Compound & Space group & System & Functional & Remark & Result \\
\hline
rhombohedral MgHgSeTe & R3m, #160 & - & HSE06 & - & calculated E_g^dir 0.901 eV \\
tetragonal NbO₂ (niobium(IV) oxide) & I4₁/a, #88 & -0.8% uniaxial strain along [001] & LDA & doubtful: the gap is so narrow that the bands may be crossed or inverted & calculated E_g^dir 0.483 eV \\
trigonal BaSrHgAs₂ & P3m1, #156 & +1.5% uniaxial strain along [1-100] & PBEsol & - & energy difference ΔE with respect to the unstrained lattice 0.859 meV atom⁻¹; σ (uniaxial, tension positive) 0.636 GPa \\
trigonal Cs₄WTeO₆ & P3, #143 & - & PBE & - & hole conductivity effective mass (directional harmonic mean) 1.292 m0 \\